First-principles data

Q: What does GGA-PBE give for GeHf3Si2N8 (Pm)?
A: The E_f is -1.17 eV per atom.

Task: estimate the PET-MAD-S 1.6 (machine-learned potential) result for the (010) face of monoclinic ordered In0.8Ga0.2Sb (Cm, No. 8) (7.0 Å thick film).
Answer: specific surface energy 0.50 J m⁻²

Q: What does rVV10 give for a neutral Nb-on-Mo antisite in hexagonal NbVMo2S8 (P-6m2, No. 187) (36-atom supercell)?
A: The avg. 1NN radial relaxation around the defect (+ outward, − inward) is 0.035 Å and the greatest distance moved by any host atom is 0.039 Å.

Task: estimate the PBE+D3(BJ) result for rhombohedral MnBi2Se2Te2 (R3m, No. 160).
Answer: largest atomic spin magnetic moment 4.210 μ_B